{"formula": "LiH3SO", "sg": "C2/m, no. 12", "xc": "r2SCAN+D3(BJ)", "direction-averaged hole mass mh (harmonic mean) [m0]": 1.547}